With DFT-PBEsol, we obtain for CuIn2PSe2 (I-4m2, no. 119) (remark: without LO-TO splitting) a highest optical phonon frequency at Γ of 310 1/cm.

With DFT-PBEsol, we obtain for SrPtZn2Si (I4mm, no. 107) (remark: without LO-TO splitting) a highest optical phonon frequency at Γ of 341 1/cm.

With SevenNet-0 (machine-learned potential), we obtain for YHf2N3 (P-3m1, no. 164) (remark: without LO-TO splitting) a highest optical phonon frequency at Γ of 425 1/cm.

With DFT-r2SCAN, we obtain for ordered PbS0.25Se0.5Te0.25 (P4/mmm, no. 123) (remark: without LO-TO splitting) a highest optical phonon frequency at Γ of 179 1/cm.